r²SCAN ΔSCF on r²SCAN+rVV10 geometries predicts that a surface Hf atom (bonded to 4 O and 2 H; 0.9 Å below the adsorbate-free surface's top heavy atom) beside reacted SiH3(NiPr2) (split into C6H16NSi (on Hf and O) and H (on Hf)) on bare monoclinic HfO2(001) (coverage 0.95 per nm²) (remark: its lab check passed, but had no case like this; the surface is metastable, as it has a lower form; its calibration, in a metal, may not carry over; other products may be lower; less sure for a transition metal in a compound) has a Hf 4f7/2 core-level binding energy (CLBE, from the surface's pre-adsorption vacuum level, aligned to one measured peak) of 21.97 eV. PBEsol ΔSCF on r²SCAN+rVV10 geometries predicts that a Hf atom (in C4H13HfO4; bonded to 4 O, and to 2 O of the surface) of reacted Hf(OMe)4 (turned into C4H13HfO4 (with H from the slab, on O)) on amorphous SiO<sub>2</sub> bearing 2.1 trimethylsiloxy (OSiMe3) groups and 2.1 OH per nm² (coverage 0.69 × 10¹⁴ cm⁻²) (remark: its lab check passed, but had no case like this; one small patch, and a learned potential made the glass; the surface is metastable, as it has a lower form; its calibration, in a metal, may not carry over; other products may be lower; less sure for a transition metal in a compound) has a Hf 4f7/2 core-level binding energy (CLBE, from the surface's pre-adsorption vacuum level, aligned to one measured peak) of 20.42 eV.